Q: What does r2SCAN meta-GGA give for an O atom (neighbours Ga at 1.85 Å (which has 4 O), Ga at 1.85 Å (4 O), Ga at 1.92 Å (3 O); 3.68 Å from the defect) at an O vacancy holding one H (charge 0; as H on metal; the missing O was bonded to 3 Ga; nearest metals Ga at 1.8 Å, Ga at 2.3 Å, Ga at 2.8 Å, Ga at 3.1 Å and Ga at 3.6 Å) in Ga$_2$O$_3$ in the amorphous phase (remark: not checked against measurements; a learned potential made the glass; this form is never the stable one in HSE06)?
A: The ¹⁷O a$_{iso}$ is -174 MHz, the principal value of A(¹⁷O) with the smallest magnitude is -164 MHz, the principal ¹⁷O hyperfine coupling constant of intermediate magnitude is -164 MHz and the principal ¹⁷O hyperfine coupling constant of largest magnitude is -195 MHz.

Q: What does LAK on r2SCAN geometries give for an O atom (neighbours Ga at 1.85 Å (which has 5 O), In at 2.10 Å (4 O), In at 2.11 Å (5 O); 2.75 Å from the defect) at an O vacancy holding one H (charge 0; as H on metal; the missing O was bonded to 2 In and 1 Ga; nearest metals In at 1.7 Å, In at 2.1 Å, Ga at 2.9 Å, Zn at 3.0 Å and Ga at 3.1 Å) in a-InGaZnO$_4$ at a low density of 5.53 g/cm³ (remark: not checked against measurements; a learned potential made the glass; it may ionize in a larger cell; this form is never the stable one in HSE06)?
A: The ¹⁷O a$_{iso}$ is -50.6 MHz, the principal value of A(¹⁷O) with the smallest magnitude is -40.1 MHz, the principal ¹⁷O hyperfine coupling constant of intermediate magnitude is -40.4 MHz and the principal ¹⁷O hyperfine coupling constant of largest magnitude is -71.3 MHz.

Q: What does HSE06 on r2SCAN geometries give for an O atom (neighbours Ga at 1.87 Å (which has 4 O), In at 2.09 Å (4 O), In at 2.15 Å (5 O); 2.56 Å from the defect) at an O vacancy with one H 3.0 Å away (charge 0; as H on metal; the missing O was bonded to 2 In, 1 Ga and 1 Zn; the metals nearest to the vacant site are In at 1.9 Å, In at 2.0 Å, In at 2.6 Å, In at 2.9 Å and In at 3.4 Å) in amorphous oxide with a metal composition of In:Ga:Zn = 2:3:1 (remark: not checked against measurements; a learned potential made the glass; the structure isn't a minimum in HSE06; this form is never the stable one in HSE06)?
A: The ¹⁷O a$_{iso}$ is -64.2 MHz, the principal value of A(¹⁷O) with the smallest magnitude is -49.8 MHz, the principal ¹⁷O hyperfine coupling constant of intermediate magnitude is -49.9 MHz and the principal ¹⁷O hyperfine coupling constant of largest magnitude is -92.8 MHz.

Q: What does r2SCAN meta-GGA give for an O atom (neighbours Ga at 1.88 Å (which has 3 O), Zn at 1.95 Å (5 O), Zn at 2.06 Å (4 O), In at 2.18 Å (6 O); 2.83 Å from the defect) at an O vacancy (charge +1; the missing O was bonded to 3 Ga; nearest metals Ga at 1.8 Å, Ga at 1.9 Å, Ga at 2.2 Å, Zn at 2.8 Å and Ga at 3.5 Å) in amorphous oxide with a metal composition of In:Ga:Zn = 1:2:1 (remark: not checked against measurements; a learned potential made the glass; this form is never the stable one in HSE06)?
A: The ¹⁷O a$_{iso}$ is -59.2 MHz, the principal value of A(¹⁷O) with the smallest magnitude is -48.7 MHz, the principal ¹⁷O hyperfine coupling constant of intermediate magnitude is -48.9 MHz and the principal ¹⁷O hyperfine coupling constant of largest magnitude is -80.0 MHz.

Q: What does HSE06 on r2SCAN geometries give for an O atom (neighbours Ga at 1.86 Å (which has 4 O), Ga at 1.98 Å (5 O), Zn at 2.02 Å (3 O); 2.98 Å from the defect) at an O vacancy holding one H (charge 0; as H on metal; the missing O was bonded to 1 Ga and 3 Zn; nearest metals Ga at 2.0 Å, Zn at 2.0 Å, Zn at 2.3 Å, Zn at 2.4 Å and Ga at 3.6 Å) in amorphous Ga-Zn oxide (Ga:Zn = 1:2) (remark: not checked against measurements; a learned potential made the glass; this form is never the stable one in HSE06)?
A: The ¹⁷O a$_{iso}$ is -52.4 MHz, the principal value of A(¹⁷O) with the smallest magnitude is -42.5 MHz, the principal ¹⁷O hyperfine coupling constant of intermediate magnitude is -42.8 MHz and the principal ¹⁷O hyperfine coupling constant of largest magnitude is -71.9 MHz.

Task: estimate the LAK on r2SCAN geometries result for an O atom (neighbours Ga at 1.86 Å (which has 3 O), Ga at 1.86 Å (5 O), In at 2.17 Å (5 O); 2.96 Å from the defect) at an O vacancy with one H 2.5 Å away (charge 0; as H on metal; the missing O was bonded to 1 In and 3 Ga; the metals nearest to the vacant site are Ga at 1.8 Å, Ga at 2.0 Å, Ga at 2.3 Å, In at 2.6 Å and Ga at 3.2 Å) in amorphous In-Ga oxide (In:Ga = 1:2) (remark: not checked against measurements; a learned potential made the glass; this form is never the stable one in HSE06).
Answer: ¹⁷O a$_{iso}$ -41.1 MHz, principal value of A(¹⁷O) with the smallest magnitude -33.8 MHz, principal ¹⁷O hyperfine coupling constant of intermediate magnitude -34.0 MHz and principal ¹⁷O hyperfine coupling constant of largest magnitude -55.5 MHz

Task: estimate the r2SCAN meta-GGA result for an O atom (neighbours Ga at 1.82 Å (which has 3 O), In at 2.19 Å (6 O), In at 2.24 Å (6 O), In at 2.56 Å (6 O); 2.87 Å from the defect) at an O vacancy (charge +1; the missing O was bonded to 2 In and 1 Ga; nearest metals Ga at 1.7 Å, In at 2.3 Å, In at 2.4 Å, In at 3.1 Å and Ga at 3.5 Å) in a-In-Ga-O (cation ratio In:Ga = 3:1) (remark: not checked against measurements; a learned potential made the glass; this form is never the stable one in HSE06).
Answer: ¹⁷O a$_{iso}$ -33.5 MHz, principal value of A(¹⁷O) with the smallest magnitude -20.5 MHz, principal ¹⁷O hyperfine coupling constant of intermediate magnitude -20.7 MHz and principal ¹⁷O hyperfine coupling constant of largest magnitude -59.2 MHz

Q: What does HSE06 on r2SCAN geometries give for an O atom (neighbours Ga at 1.84 Å (which has 4 O), Ga at 1.90 Å (4 O), Zn at 2.00 Å (4 O); 2.46 Å from the defect) at an O vacancy with one H 2.4 Å away (charge 0; as H on metal; the missing O was bonded to 1 Ga and 2 Zn; the metals nearest to the vacant site are Zn at 1.6 Å, Ga at 1.8 Å, Ga at 2.7 Å, Zn at 2.9 Å and Zn at 3.4 Å) in amorphous oxide with a metal composition of In:Ga:Zn = 1:3:6 (remark: not checked against measurements; a learned potential made the glass; this form is never the stable one in HSE06)?
A: The ¹⁷O a$_{iso}$ is -34.8 MHz, the principal value of A(¹⁷O) with the smallest magnitude is -27.0 MHz, the principal ¹⁷O hyperfine coupling constant of intermediate magnitude is -27.2 MHz and the principal ¹⁷O hyperfine coupling constant of largest magnitude is -50.2 MHz.

Q: What does r2SCAN meta-GGA give for an O atom (neighbours Ga at 1.82 Å (which has 4 O), Zn at 1.93 Å (3 O), Zn at 1.95 Å (4 O); 3.51 Å from the defect) at an O vacancy holding one H (charge 0; as H on metal; the missing O was bonded to 4 Zn; nearest metals Zn at 2.0 Å, Zn at 2.0 Å, Zn at 2.1 Å, Zn at 2.3 Å and Zn at 3.5 Å) in amorphous Ga-Zn oxide (Ga:Zn = 1:5) (remark: not checked against measurements; a learned potential made the glass; it may ionize in a larger cell; this form is never the stable one in HSE06)?
A: The ¹⁷O a$_{iso}$ is -66.3 MHz, the principal value of A(¹⁷O) with the smallest magnitude is -56.5 MHz, the principal ¹⁷O hyperfine coupling constant of intermediate magnitude is -56.8 MHz and the principal ¹⁷O hyperfine coupling constant of largest magnitude is -85.6 MHz.

Task: estimate the HSE06 on r2SCAN geometries result for an O atom (neighbours Ga at 1.87 Å (which has 4 O), Ga at 1.88 Å (3 O), Ga at 1.91 Å (4 O); 3.26 Å from the defect) at an O vacancy holding one H (charge 0; as H on metal; the missing O was bonded to 1 Ga and 2 Zn; nearest metals Zn at 1.6 Å, Ga at 1.9 Å, Zn at 1.9 Å, Ga at 3.3 Å and Ga at 3.4 Å) in a-Ga-Zn-O (cation ratio Ga:Zn = 1:1) (remark: not checked against measurements; a learned potential made the glass; this form is never the stable one in HSE06).
Answer: ¹⁷O a$_{iso}$ -125 MHz, principal value of A(¹⁷O) with the smallest magnitude -112 MHz, principal ¹⁷O hyperfine coupling constant of intermediate magnitude -114 MHz and principal ¹⁷O hyperfine coupling constant of largest magnitude -150 MHz

Q: What does r2SCAN meta-GGA give for an O atom (neighbours Zn at 1.97 Å (which has 3 O), Zn at 1.97 Å (4 O), In at 2.21 Å (6 O), Zn at 2.23 Å (5 O); 3.24 Å from the defect) at an O vacancy with one H 2.1 Å away (charge 0; as H on metal; the missing O was bonded to 4 Zn; the metals nearest to the vacant site are Zn at 1.9 Å, Zn at 2.0 Å, Zn at 2.1 Å, Zn at 2.4 Å and Zn at 2.7 Å) in amorphous In-Zn oxide (In:Zn = 1:5) (remark: not checked against measurements; a learned potential made the glass; it may ionize in a larger cell; this form is never the stable one in HSE06)?
A: The ¹⁷O a$_{iso}$ is -35.2 MHz, the principal value of A(¹⁷O) with the smallest magnitude is -29.4 MHz, the principal ¹⁷O hyperfine coupling constant of intermediate magnitude is -29.5 MHz and the principal ¹⁷O hyperfine coupling constant of largest magnitude is -46.7 MHz.